{"formula": "Ga₂Sr₃O₆", "sg": "P2₁/c, no. 14", "case": "carriers: electrons", "xc": "HSE06 with spin-orbit coupling where it matters, over all directions", "mean electron effective mass [m_e]": 0.44}
{"formula": "IrGa₄Mg₃Ag₈F₂₈", "sg": "Pm, no. 6", "xc": "r²SCAN", "bulk modulus [GPa]": 54}
{"formula": "HgMg₂Se₃", "sg": "P4̄m2, no. 115", "xc": "r2SCAN+rVV10", "net magnetic moment [μB/atom]": 0.0}
{"formula": "Cd₄RbAs₃", "sg": "R3̄m, no. 166", "xc": "r²SCAN", "net magnetic moment [μB/atom]": 0.0}
{"formula": "CaGeN", "sg": "P4/nmm, no. 129", "xc": "r2SCAN+rVV10", "elongation of the equilibrium shape": 1.43, "flatness of the equilibrium shape": 1, "share of the equilibrium shape on its main form of face [%]": 54, "mean surface energy of the equilibrium shape [J/m²]": 0.85, "formation energy of a 5 nm particle [eV per atom]": -0.722, "sphericity of the equilibrium shape": 0.87}
{"formula": "perovskite CrHoO₃", "case": "(001) facet", "xc": "r²SCAN", "surface energy [J/m2]": 1.9}
{"formula": "Ta₁₆MgBa₇O₄₈", "sg": "Cm, no. 8", "xc": "B3LYP", "net magnetic moment [μB/atom]": 0.0}
{"formula": "Mg6Sn2Ge", "sg": "P-3m1", "xc": "r²SCAN", "density [g/cm³]": 3.46, "energy above competing phases [meV/atom]": 14, "cohesive energy [eV/atom]": 2.57}
{"formula": "Al₁₈Co₈FeMn₉", "sg": "C2/m, no. 12", "xc": "GGA-PBEsol", "remark": "the magnetic order is undecided", "net magnetic moment [μB/atom]": 0.5}
{"formula": "AgPd₆Nb", "sg": "Cmmm, no. 65", "case": "(201) facet", "xc": "r²SCAN", "surface energy [J/m2]": 1.7}
{"formula": "Ca3Y2Si3O12", "sg": "Pnma", "xc": "r²SCAN", "bulk modulus [GPa]": 86}
{"formula": "ZnMgO₂", "sg": "P3m1, no. 156", "xc": "HSE", "remark": "or more", "least vertical distance from the electrons' band to the next, near its edge, in HSE06 [eV]": 3, "least vertical distance from the electrons' band to the next, near its edge, in HSE06, up to 5 eV [eV]": 5.00}
{"formula": "CuCa₁₁Sr₄O₁₆", "sg": "I4/mmm, no. 139", "case": "(110) facet", "xc": "r²SCAN", "surface energy [J/m2]": 1.4}
{"formula": "V12CuGe3", "sg": "Pmmm", "xc": "GGA-PBEsol", "volume [Å³/atom]": 13}
{"formula": "Al₂GeI₈", "sg": "C2/m, no. 12", "case": "Be-on-Al substitution", "xc": "r2SCAN+rVV10, against HSE06's band edges", "defect's deepest level, from the nearer band edge [eV]": 1.00, "dopant acceptor level above the valence-band top [eV]": 1.00}
{"formula": "Ti₂CN", "sg": "R3̄m, no. 166", "case": "(101̄4) facet, slab: large", "xc": "r²SCAN", "adsorption energy of S by r2SCAN [eV]": -0.93}